Simulation summary

| formula | symmetry | functional | remark | result |
|---|---|---|---|---|
| Mg3GeS2Se2 | Cmmm | DFT-r2SCAN | - | hole mass (harmonic mean over directions) 0.478 m_e; median energy of the optical transitions 4.916 eV |
| C10H7Cl2NO3S | P-1 | rVV10 | doubtful | hole mass (harmonic mean over directions) 4.075 m_e |
| carbon diselenide (CSe2) | R-3c | r²SCAN+rVV10 | - | hole mass (harmonic mean over directions) 1.915 m_e |
| C6H6B2F2O4 | P-1 | HSE06+D3 | doubtful | hole mass (harmonic mean over directions) 3.781 m_e |